Calculated properties

Within r2SCAN, a Co2DyGa(001) slab (Pmma, no. 51) (remark: on (001), N next to Dy, H to Dy and Ga) is found to have a ΔE‡_diss from NH3(g) (r²SCAN) of 0.08 eV, a kinetic barrier to dissociation of surface-bound NH3 with the r2SCAN meta-GGA of 1.07 eV, an ETS for NH3 dissociation in r2SCAN of 0.08 eV and a r2SCAN final-state (FS) energy of NH3 split into neighbouring adsorbates of -1.11 eV.
Within r2SCAN, the (0001) surface of CaZnGe (P63/mmc) (remark: on (0001), with the saddle 0.21 eV below the gas) is found to have a ΔE‡_diss from NH3(g) (r²SCAN) of 0.00 eV.